Compound & Symmetry & Case & Method & Result \\
\hline
TaNbC2 & P-3m1 & antimony on the niobium site, 25% Sb doping & SCAN & near-Fermi-level density of states (DOS, window half-width ≈ 0.4 eV) 0.338 states/eV per atom \\
alpha-Sn & Fd-3m & (001) surface, 5.0 Å film, hydrogen-capped & PET-OMAD-S (machine-learned potential) & surface energy referenced to the bulk and molecular H2 0.629 J m-2 \\